Simulation summary

Compound & Symmetry & System & Functional & Result \\
\hline
V3Mo5N8 & P-6m2, no. 187 & point defect Ti_V (site 1 of 2), x_Ti = 11.1% & PBEsol & density of states within about 0.4 eV of the Fermi level 0.466 states/eV per atom \\
Zr8C4O3 & C2/m, no. 12 & neutral point defect H_i, supercell of 30 atoms & LDA & density of states within about 0.4 eV of the Fermi level 0.354 states/eV per atom \\
SnGe2 & I4_1/amd, no. 141 & point defect In_Sn, sublattice concentration 1/10 & LDA & density of states within about 0.4 eV of the Fermi level 0.154 states/eV per atom \\
L21 TaCo2Al & - & point defect Pb_Al, sublattice concentration 1/8 & PBEsol & density of states within about 0.4 eV of the Fermi level 0.601 states/eV per atom; spin polarisation near the Fermi level -18.61 %; net spin moment of the cell 15.74 μB; largest spin moment on one atom 1.000 μB \\